Computed values

* alpha-quartz SiO2 [P3221], interstitial Li: PBE0 (remark: the host may rearrange around Li_i(-1)) (1+/1-) thermodynamic transition level above the valence band edge 7.16 eV
* tetragonal magnesium tin phosphide (MgSnP2) [I-42d], interstitial H (H_i): HSE06 hybrid DFT (1+/1-) thermodynamic transition level above the valence band edge 1.56 eV, (1+/1-) thermodynamic transition level below the conduction band edge 0.54 eV
* kyanite (Al2SiO5) [P-1], interstitial O: HSE06 hybrid DFT (2+/1+) thermodynamic transition level above the valence band edge 0.44 eV, (2+/1+) thermodynamic transition level below the conduction band edge 7.27 eV, (1+/0) thermodynamic transition level above the valence band edge 1.14 eV, (1+/0) thermodynamic transition level below the conduction band edge 6.58 eV, (0/2-) thermodynamic transition level above the valence band edge 3.85 eV, (0/2-) thermodynamic transition level below the conduction band edge 3.87 eV
* monoclinic HZO (HfZrO4) [Pc], W–vacancy complex (W_Hf–Va_Zr), an ordered alloy: PBE0 (remark: the host may rearrange around W_Hf–v_Zr(+1); a level of W_Hf–v_Zr may be missing) (1+/0) thermodynamic transition level above the valence band edge 1.93 eV
* monoclinic YCN2F [P2_1/m], F antisite on the N site (F_N): DD-RSH-CAM (remark: further charges may be stable) (2+/0) thermodynamic transition level above the valence band edge 1.65 eV, (2+/0) thermodynamic transition level below the conduction band edge 4.09 eV
* monoclinic hafnia [P2_1/c], Sn–N complex (Sn_Hf–N_i): HSE06 hybrid DFT (remark: Sn_Hf–N_i(+5) may not be converged) (5+/3+) thermodynamic transition level above the valence band edge 0.26 eV, (5+/3+) thermodynamic transition level below the conduction band edge 5.43 eV
* scheelite-type ZnCaF4, interstitial H (H_i): DD-RSH-CAM (1+/1-) thermodynamic transition level above the valence band edge 8.62 eV, (1+/1-) thermodynamic transition level below the conduction band edge 3.25 eV
* trirutile magnesium bismuthate, Mg interstitial (Mg_i): r2SCAN with HSE06 band edges (remark: further charges may be stable) (2+/1+) thermodynamic transition level above the valence band edge 0.99 eV, (2+/1+) thermodynamic transition level below the conduction band edge 0.05 eV, (1+/0) thermodynamic transition level above the valence band edge 1.02 eV, (1+/0) thermodynamic transition level below the conduction band edge 0.01 eV
* tetragonal STO (SrTiO3) [P4mm], La on the Sr site (La_Sr): HSE06 hybrid DFT (remark: By its imaginary polar vibration the perfect crystal would distort at 0 K, and these numbers are for the undistorted form) (1+/0) thermodynamic transition level above the valence band edge 3.36 eV, (1+/0) thermodynamic transition level below the conduction band edge 0.00 eV
* HfS2 [R-3m], N on S's site: r2SCAN+rVV10 with HSE06 band edges (0/1-) thermodynamic transition level above the valence band edge 0.03 eV
* stannite Cu2ZnGeSe4 [I-42m], interstitial H: r2SCAN with HSE06 band edges (1+/0) thermodynamic transition level above the valence band edge 0.80 eV, (1+/0) thermodynamic transition level below the conduction band edge 0.01 eV
* monoclinic SrSnP2O8 [C2/c], N on the O site (N_O), site 8f at 0.16 0.46 0.4: HSE06 hybrid DFT (1+/0) thermodynamic transition level above the valence band edge 0.57 eV, (1+/0) thermodynamic transition level below the conduction band edge 5.26 eV, (0/1-) thermodynamic transition level above the valence band edge 2.65 eV, (0/1-) thermodynamic transition level below the conduction band edge 3.17 eV